HSE06 on r2SCAN geometries predicts that an O atom (bonded to 1 Ga and 2 Zn at 1.82 to 1.94 Å) in InGaZnO₄ in a low-density amorphous state at 5.53 g/cm³ (defect-free, quenched sample 6) (remark: such values missed their lab check; a learned potential made the glass) has an electric quadrupole coupling constant C_Q of the O-17 nucleus of 4.85 MHz.